Calculated properties

We ran rev-vdW-DF2 on CH3NC(CH3)O(a) → CH3C(O)NCH2(a) + H(a) on the Rh(111) facet (remark: this method missed its lab check) and found that its reaction barrier measured from the adsorbed reactant is 0.64 eV.

When CH3NH2(a) → CH3NH(a) + H(a) on the Co(0001) facet is calculated with r2SCAN+rVV10//rev-vdW-DF2 (remark: the same calculation in rev-vdW-DF2 missed its lab check), the reaction barrier measured from the adsorbed reactant is 1.13 eV and the transition-state energy referenced to the vapor-phase reactant is -0.04 eV.

When Ta(NH)Cl* → Ta(NH)* + Cl* on the N-terminated ε-TaN(10-11) surface is calculated with r2SCAN+rVV10//rev-vdW-DF2 (remark: the same calculation in rev-vdW-DF2 missed its lab check), the reaction barrier measured from the adsorbed reactant is 0.67 eV.

When MoO(CH3)Cl2* → MoOCl2* + CH3* on Mo(110) is calculated with r2SCAN+rVV10//rev-vdW-DF2 (remark: the same calculation in rev-vdW-DF2 missed its lab check; a bond is so stretched that an adsorbate may be little more than its pieces; the barrier may be far too high, as the path may not begin at the reactant's lowest pose; further bonds break past the saddle), the reaction barrier measured from the adsorbed reactant is 0.28 eV.